orthorhombic Sr2Si (Pnma), neutral H interstitial, 24-atom cell by DFT-r2SCAN → largest host-atom relaxation distance 0.419 Å
Nb₂TaSi₂ (P4/mbm, no. 127), neutral vacant Si site, supercell of 30 atoms by DFT (LDA) → DOS within ~0.4 eV of E_F 0.485 states/eV per atom